First-principles data

We ran MACE-MPA-0 (machine-learned potential) on orthorhombic MgCoO2 in Pmn21 (remark: not the ground state) and found that its bulk modulus B is 128 GPa.